antipolar orthorhombic Pbca Hf<sub>0.5</sub>Zr<sub>0.5</sub>O<sub>2</sub> with cation fractions of 3.12% lanthanum and 3.12% phosphorus, no applied stress, one SQS realization with cell contents Hf<sub>15</sub>Zr<sub>15</sub>LaPO<sub>64</sub> by r2SCAN+rVV10 → unit-cell volume per cation site 33.83 Å³
polar orthorhombic (Pca21) HfO2 with Nd on 6.25% of the cation sites and compensating vacancies on 1.56% of the O sites, (111) film at -2% biaxial strain, one quasi-random Hf30Nd2O63 cell, uniform polarization reversal with oxygen crossing the cation planes, through Pbcm by r2SCAN+rVV10 (remark: 4f levels left out) → transition-state cell volume normalised by the number of cation sites 32.44 Å³, calculated bandgap energy (at the transition state) 3.82 eV
vacancy-compensated La-doped Pca2₁ HfO<sub>2</sub> (La on 12.5% of cation sites, vacancies on 3.12% of O sites) with the dopants filling adjacent cation planes normal to b in turn, fully relaxed Hf<sub>28</sub>La<sub>4</sub>O<sub>62</sub> supercell by r2SCAN+rVV10 → unit-cell volume per cation site 34.49 Å³, average polar anion displacement relative to the fluorite structure 0.256 Å
Ca-doped zinc-blende ZnS (16.7% of cations replaced), no applied stress, one SQS realization with cell contents Zn<sub>40</sub>Ca<sub>8</sub>S<sub>48</sub> by r2SCAN+rVV10 → unit-cell volume per cation site 41.65 Å³
wurtzite ZnO with 8.33% Cd on the cation sublattice, (0001) thin film under +2% biaxial strain, one quasirandom Zn<sub>44</sub>Cd<sub>4</sub>O<sub>48</sub> supercell by r2SCAN+rVV10 → unit-cell volume per cation site 24.42 Å³, lattice parameter ratio c/a 1.539, u<sub>avg</sub> (wurtzite internal parameter) 0.3924, σ<sub>∥</sub> (mean in-plane stress, tensile positive) 3.9 GPa
Ga-substituted wurtzite ZnO (cation-site fraction 4.17%) with compensating cation vacancies (cation-site fraction 2.08%), fully relaxed, one Zn<sub>45</sub>Ga<sub>2</sub>O<sub>48</sub> SQS, uniform switching through the layered hexagonal (P6_3/mmc) structure by r2SCAN+rVV10 → transition-state cell volume normalised by the number of cation sites 22.36 Å³, (c/a)_TS 1.311, calculated bandgap energy (at the transition state) 1.31 eV
antipolar orthorhombic (Pbca) HfO2 with Ti on 12.5% of the cation sites, clamped to the polar phase's (001) plane at 0% biaxial strain, in its own lowest orientation, one quasi-random Hf28Ti4O64 cell by r2SCAN+rVV10 → unit-cell volume per cation site 32.44 Å³, σ<sub>∥</sub> (mean in-plane stress, tensile positive) 2.5 GPa
AlN, layered hexagonal, buckling suppressed by constraint, cation-site dopants Mg (8.33%) and Hf (8.33%), in-plane lattice fixed to that of wurtzite (0001) at -3% biaxial strain, one Al<sub>40</sub>Mg<sub>4</sub>Hf<sub>4</sub>N<sub>48</sub> special quasirandom structure by r2SCAN+rVV10 → unit-cell volume per cation site 19.19 Å³, lattice parameter ratio c/a 1.523, σ<sub>∥</sub> (mean in-plane stress, tensile positive) -50.8 GPa
antipolar orthorhombic (Pbca) Hf0.5Zr0.5O2 with Pr on 6.25% of the cation sites and compensating vacancies on 1.56% of the O sites, stress-free, one quasi-random Hf15Zr15Pr2O63 cell by r2SCAN+rVV10 → unit-cell volume per cation site 33.86 Å³
wurtzite Al<sub>0.67</sub>Sc<sub>0.33</sub>N co-doped with Zn (2.08% of cation sites) and Si (2.08% of cation sites), zero external stress, single Al<sub>30</sub>Sc<sub>16</sub>SiZnN<sub>48</sub> SQS cell, lowest-lying free (unconstrained) switching path found, 48-f.u. cell by r2SCAN+rVV10 → transition-state cell volume normalised by the number of cation sites 23.20 Å³, (c/a)_TS 1.510, calculated bandgap energy (at the transition state) 3.17 eV
antipolar orthorhombic (Pbca) Hf0.5Zr0.5O2 with Y on 12.5% of the cation sites and compensating vacancies on 3.12% of the O sites, clamped to the polar phase's (001) plane at 0% biaxial strain, in its own lowest orientation, one quasi-random Hf14Zr14Y4O62 cell by r2SCAN+rVV10 → unit-cell volume per cation site 34.17 Å³, σ<sub>∥</sub> (mean in-plane stress, tensile positive) 0.6 GPa
wurtzite AlN with 25% Dy on the cation sublattice, zero external stress, single Al<sub>36</sub>Dy<sub>12</sub>N<sub>48</sub> SQS cell, lowest-lying free (unconstrained) switching path found, 48-f.u. cell by r2SCAN+rVV10 (remark: 4f levels left out) → transition-state cell volume normalised by the number of cation sites 24.39 Å³, (c/a)_TS 1.582, calculated bandgap energy (at the transition state) 3.24 eV